{"compound": "Au4TiCu", "space_group": "C2/m", "system": "2 + 2 superlattice", "method": "r2SCAN meta-GGA", "near-Fermi-level density of states (DOS, window half-width ≈ 0.4 eV) [states/eV per atom]": 0.518}
{"compound": "D022 NbAl3", "method": "MS0", "near-Fermi-level density of states (DOS, window half-width ≈ 0.4 eV) [states/eV per atom]": 0.159}
{"compound": "TiAlB4", "space_group": "P6/mmm", "system": "1 + 1 superlattice", "method": "HSE06 hybrid DFT", "near-Fermi-level density of states (DOS, window half-width ≈ 0.4 eV) [states/eV per atom]": 0.197}
{"compound": "TaSeS", "space_group": "R3m", "system": "2 + 2 superlattice", "method": "rev-vdW-DF2", "near-Fermi-level density of states (DOS, window half-width ≈ 0.4 eV) [states/eV per atom]": 0.486}
{"compound": "WS2", "space_group": "R-3m", "method": "rev-vdW-DF2", "near-Fermi-level density of states (DOS, window half-width ≈ 0.4 eV) [states/eV per atom]": 0.403}
{"compound": "MoWB", "space_group": "P4/mbm", "system": "1 + 1 superlattice", "method": "r2SCAN meta-GGA", "near-Fermi-level density of states (DOS, window half-width ≈ 0.4 eV) [states/eV per atom]": 0.548}
{"compound": "Zr2Pd4ZnGa", "space_group": "P-6m2", "system": "2 + 2 superlattice", "method": "MVS", "near-Fermi-level density of states (DOS, window half-width ≈ 0.4 eV) [states/eV per atom]": 0.574}
{"compound": "Fe4Al3Si", "space_group": "P4/mmm", "method": "MGGAC", "near-Fermi-level density of states (DOS, window half-width ≈ 0.4 eV) [states/eV per atom]": 0.557, "spin polarization near the Fermi level [%]": -14.90, "largest local spin magnetic moment μ_spin [μB]": 1.029}
{"compound": "Y6AsPTe4", "space_group": "P2/m", "system": "1 + 1 superlattice", "method": "revTPSS", "near-Fermi-level density of states (DOS, window half-width ≈ 0.4 eV) [states/eV per atom]": 0.484}
{"compound": "Sr4GeSi3", "space_group": "Pmm2", "method": "HSE06 hybrid DFT", "near-Fermi-level density of states (DOS, window half-width ≈ 0.4 eV) [states/eV per atom]": 0.286}
{"compound": "NiSnSb2", "space_group": "P3m1", "method": "r2SCAN meta-GGA", "near-Fermi-level density of states (DOS, window half-width ≈ 0.4 eV) [states/eV per atom]": 0.570}
{"compound": "CaYSeS", "space_group": "P4/mmm", "system": "1 + 1 superlattice", "method": "r2SCAN+SOC", "near-Fermi-level density of states (DOS, window half-width ≈ 0.4 eV) [states/eV per atom]": 0.298}
{"compound": "MnNiS2", "space_group": "P-4m2", "method": "optPBE-vdW", "near-Fermi-level density of states (DOS, window half-width ≈ 0.4 eV) [states/eV per atom]": 0.756}
{"compound": "CaPt2BiSb", "space_group": "P2_1/m", "method": "mBEEF", "near-Fermi-level density of states (DOS, window half-width ≈ 0.4 eV) [states/eV per atom]": 0.441}
{"compound": "YPtPdIn", "space_group": "P6_3mc", "method": "r2SCAN meta-GGA", "near-Fermi-level density of states (DOS, window half-width ≈ 0.4 eV) [states/eV per atom]": 0.512}
{"compound": "Ce2AgAuGe2", "space_group": "P3m1", "system": "1 + 1 superlattice", "method": "MVS", "near-Fermi-level density of states (DOS, window half-width ≈ 0.4 eV) [states/eV per atom]": 0.674, "spin polarization near the Fermi level [%]": 79.11}
{"compound": "LaRh2Si2O", "space_group": "I4/mmm", "method": "AM05", "near-Fermi-level density of states (DOS, window half-width ≈ 0.4 eV) [states/eV per atom]": 0.417}
{"compound": "A15 V3Sn", "space_group": "Pm-3n", "method": "rVV10", "near-Fermi-level density of states (DOS, window half-width ≈ 0.4 eV) [states/eV per atom]": 1.389}
{"compound": "WPt2Co", "space_group": "Cmcm", "method": "SOGGA11", "near-Fermi-level density of states (DOS, window half-width ≈ 0.4 eV) [states/eV per atom]": 0.910, "spin polarization near the Fermi level [%]": -12.07, "largest local spin magnetic moment μ_spin [μB]": 0.349}
{"compound": "Hf2RuRh", "space_group": "P4/mmm", "system": "4 + 4 superlattice", "method": "r2SCAN meta-GGA", "remark": "doubtful: the cells may differ in a second way, such as a distortion that only some of them made, so their differences needn't come from the stated change", "near-Fermi-level density of states (DOS, window half-width ≈ 0.4 eV) [states/eV per atom]": 0.524}
{"compound": "AlB2-type LuB2", "method": "LDA (VWN)", "near-Fermi-level density of states (DOS, window half-width ≈ 0.4 eV) [states/eV per atom]": 0.289}
{"compound": "TaNbPd6", "space_group": "Pmm2", "system": "1 + 1 superlattice", "method": "HSE06 hybrid DFT", "near-Fermi-level density of states (DOS, window half-width ≈ 0.4 eV) [states/eV per atom]": 0.398}
{"compound": "MnCo", "space_group": "Cmcm", "method": "r2SCAN meta-GGA", "near-Fermi-level density of states (DOS, window half-width ≈ 0.4 eV) [states/eV per atom]": 1.142}
{"compound": "MnP-type PdSi", "space_group": "Pnma", "method": "DFT (PBEsol)", "near-Fermi-level density of states (DOS, window half-width ≈ 0.4 eV) [states/eV per atom]": 0.264}
{"compound": "La2PdPtGe4", "space_group": "C2/m", "system": "2 + 2 superlattice", "method": "DFT (PBEsol)", "near-Fermi-level density of states (DOS, window half-width ≈ 0.4 eV) [states/eV per atom]": 0.389}
{"compound": "Au2MnRhS4", "space_group": "P2/c", "system": "2 + 2 superlattice", "method": "AM05", "near-Fermi-level density of states (DOS, window half-width ≈ 0.4 eV) [states/eV per atom]": 0.474, "spin polarization near the Fermi level [%]": -61.37, "largest local spin magnetic moment μ_spin [μB]": 2.018}
{"compound": "MnCoRu4Sb2", "space_group": "P4/mmm", "system": "1 + 1 superlattice", "method": "DFT-LDA", "near-Fermi-level density of states (DOS, window half-width ≈ 0.4 eV) [states/eV per atom]": 1.133, "spin polarization near the Fermi level [%]": -15.74, "largest local spin magnetic moment μ_spin [μB]": 3.107}
{"compound": "HfZrB4", "space_group": "P6/mmm", "system": "1 + 1 superlattice", "method": "TM", "near-Fermi-level density of states (DOS, window half-width ≈ 0.4 eV) [states/eV per atom]": 0.100}
{"compound": "MoNi3", "space_group": "P6_3/mmc", "method": "WC", "near-Fermi-level density of states (DOS, window half-width ≈ 0.4 eV) [states/eV per atom]": 1.083}
{"compound": "Mo2IrPt5", "space_group": "Amm2", "method": "DFT-LDA", "near-Fermi-level density of states (DOS, window half-width ≈ 0.4 eV) [states/eV per atom]": 0.926}
{"compound": "Ta2Rh2CuAu", "space_group": "P4mm", "system": "1 + 1 superlattice", "method": "mBEEF", "near-Fermi-level density of states (DOS, window half-width ≈ 0.4 eV) [states/eV per atom]": 0.568}
{"compound": "Hf2CrZn", "space_group": "P4/mmm", "method": "TM", "near-Fermi-level density of states (DOS, window half-width ≈ 0.4 eV) [states/eV per atom]": 1.097}